Computed values

## CHCH$_2$CH$_2$C* on Ir(211)
rev-vdW-DF2 results
shortest bond from adsorbate C to surface Ir: 2.02 Å
longest C-C bond length within the adsorbate: 1.55 Å
longest C-H bond length within the adsorbate: 1.11 Å